Simulation summary

compound  symmetry  functional  remark  ε$_∞$ (isotropic average)  mean long-wavelength refractive index
LaTe$_2$ (lanthanum ditelluride)  No. 12  DFT (PBEsol)  doubtful  14.58  3.819